Ba2 Ge1 Pd1(11-20) slab (No. 160), 4.5 Å film; HSE06 (remark: doubtful: it includes the strain energy of another functional's geometry); γ_surf 0.5 J/m2
BaLaS2F (P4/nmm), (100) surface, 8.3 Å film; PET-MAD-S 1.6 (machine-learned potential); γ_surf 0.7 J/m2
Nb5WMn4 (P4/mmm), (110) surface, 4.3 Å film; HSE06 (remark: doubtful: it includes the strain energy of another functional's geometry); γ_surf 3.1 J/m2
CrSi (chromium monosilicide) (No. 129), (101) surface plane, 10.3 Å film; SCAN+rVV10 (remark: doubtful: it includes the strain energy of another functional's geometry); γ_surf 3.1 J/m2
Rh8 Ta1(100) slab (No. 139), 8.1 Å film; N12 (remark: doubtful: it includes the strain energy of another functional's geometry); γ_surf 2.6 J/m2
Fe4 Pt1(110) slab (No. 87), 13.8 Å film; r2SCAN+rVV10 (remark: doubtful: it includes the strain energy of another functional's geometry); γ_surf 3.0 J/m2
In3 Pt2 Sr1(110) slab (No. 63), 6.7 Å film; GGA-PBEsol; γ_surf 0.8 J/m2
Cu1 Lu1 Si1(11-20) slab (No. 194), 6.1 Å film; PET-MAD-S 1.6 (machine-learned potential); γ_surf 1.8 J/m2
As3 Ca4 La2 O2(101) slab (No. 139), 4.4 Å film; LDA (remark: doubtful: it includes the strain energy of another functional's geometry); γ_surf 0.9 J/m2
K2OsBr6 (C2/m), (001) surface, 11.9 Å film; vdW-DF-C09 (remark: doubtful: it includes the strain energy of another functional's geometry); γ_surf 0.2 J/m2
TaNbW4 (P-3m1), (11-20) surface, 9.0 Å film; SOGGA (remark: doubtful: it includes the strain energy of another functional's geometry); γ_surf 3.4 J/m2
NiAs-type cobalt monosulfide(10-10) slab, 11.4 Å film; r2SCAN+rVV10; γ_surf 1.0 J/m2
Al4 Pt2 Rh1(10-11) slab (No. 166), 10.8 Å film; GGA-PBEsol; γ_surf 1.9 J/m2
C1 Cr2 Si2 Y2(100) slab (No. 12), 4.3 Å film; HSE06 (remark: doubtful: it includes the strain energy of another functional's geometry); γ_surf 1.4 J/m2
SrHfP2 (R3m), (11-20) surface, 5.7 Å film; HSE06 (remark: doubtful: it includes the strain energy of another functional's geometry); γ_surf 1.2 J/m2
Ba3 Ga2 Pd2(100) slab (No. 71), 10.9 Å film; r²SCAN; γ_surf 0.6 J/m2
Al8 Mo2 Nb1(100) slab (No. 12), 9.1 Å film; SevenNet-0 (machine-learned potential); γ_surf 1.5 J/m2
ordered Mg1.5Zn1.5Ga(010) slab (No. 63), 10.2 Å film; r²SCAN; γ_surf 0.8 J/m2
Al1 Ga2 La1 Pt1(100) slab (No. 44), 17.0 Å film; PET-OMat-S (machine-learned potential); γ_surf 1.1 J/m2
Ag3 Te2(001) slab (No. 113), 15.4 Å film; MS-B86bl (remark: doubtful: it includes the strain energy of another functional's geometry); γ_surf 0.2 J/m2
Mg1 N1 Y3(10-10) slab (No. 167), 7.9 Å film; BEEF-vdW (remark: doubtful: it includes the strain energy of another functional's geometry); γ_surf 1.2 J/m2
Ca2ScO3 (Immm), (001) surface, 19.7 Å film; HSE06 (remark: doubtful: it includes the strain energy of another functional's geometry); γ_surf 0.5 J/m2
Au4 Ba1 La1(100) slab (No. 119), 4.2 Å film; SevenNet-l3i5 (machine-learned potential); γ_surf 0.4 J/m2
Ga2 Ge1 Pd8(001) slab (No. 71), 11.4 Å film; HSEsol (remark: doubtful: it includes the strain energy of another functional's geometry); γ_surf 1.7 J/m2
orthorhombic PdSn(110) slab, 9.9 Å film; HSE06 (remark: doubtful: it includes the strain energy of another functional's geometry); γ_surf 1.2 J/m2
Ag1 Cs2 F6 Lu1(110) slab (No. 225), 12.9 Å film; GGA-PBEsol; γ_surf 0.3 J/m2
C2 Fe1 Sc1(100) slab (No. 129), 6.6 Å film; r2SCAN+rVV10 (remark: doubtful: it includes the strain energy of another functional's geometry); γ_surf 2.2 J/m2
H4 K2 Mg1(001) slab (No. 139), 13.4 Å film; SevenNet-l3i5 (machine-learned potential); γ_surf 0.1 J/m2
Au4 Hf1 Mg3(110) slab (No. 123), 11.4 Å film; HISS (remark: doubtful: it includes the strain energy of another functional's geometry); γ_surf 1.1 J/m2
Cu3 Ga2 Y1(10-10) slab (No. 194), 3.5 Å film; GGA-PBEsol; γ_surf 1.5 J/m2
Pt6 Si1 Y2(001) slab (No. 12), 11.7 Å film; GGA-PBEsol; γ_surf 1.1 J/m2
SrAgBi (P63mc), (11-20) surface, 7.3 Å film; GGA-PBEsol; γ_surf 0.7 J/m2